With HSE06+SOC, we obtain for Se₅Sr₆ [C2/m] an intrinsic Seebeck coefficient along the direction of highest electrical conductivity at 600 K of -422 μV K⁻¹, an intrinsic Seebeck coefficient along the direction of highest electrical conductivity at 900 K of -324 μV K⁻¹, an intrinsic Seebeck coefficient along the second most conductive axis at 600 K of -550 μV K⁻¹, an intrinsic Seebeck coefficient along the second most conductive axis at 900 K of -403 μV K⁻¹, a S (undoped, third-best conducting axis, 600 K) of -529 μV K⁻¹ and a S (undoped, third-best conducting axis, 900 K) of -370 μV K⁻¹.

With HSE06+SOC, we obtain for electrons in Ag2CuTaTe4 [P-42m] a Seebeck coefficient at 600 K and a carrier concentration of 1e+18 cm⁻³ of -683 μV K⁻¹, a Seebeck coefficient at 600 K and a carrier concentration of 1e+19 cm⁻³ of -485 μV K⁻¹, a Seebeck coefficient at 600 K and a carrier concentration of 1e+20 cm⁻³ of -290 μV K⁻¹ and a Seebeck coefficient at 600 K and a carrier concentration of 1e+21 cm⁻³ of -115 μV K⁻¹.